Simulation summary

Within r2SCAN, interstitial H in amorphous InGaZnO4 (Fermi level at the conduction band minimum, against ½H2) (remark: a learned potential made the glass; the activation energy is too high, to judge by measurements) is found to have a standard deviation across samples of the minimum formation energy plus long-range diffusion barrier, charge +1 of 0.09 eV.